DFT results

Task: estimate the HSE result for a Ge substitutional on C (site 1 of 3) in rhombohedral Nb₆C₃N in R3, No. 146 (1 out of 12).
Answer: density of states within about 0.4 eV of the Fermi level 0.343 states/eV per atom

Q: What does GGA-PBEsol give for tetragonal Zr₄CoPd in P4/mcc, No. 124?
A: The lowest optical phonon at the zone centre (negative if imaginary) is 79.21 cm⁻¹.